DFT results

At the r²SCAN level, zinc-blende Sn0.5Ge0.5 shows a K_0 of 55 GPa.
According to MACE-MPA-0 (machine-learned potential), V3GaO6 (space group No. 146) (remark: doubtful) has a K_0 of 38 GPa.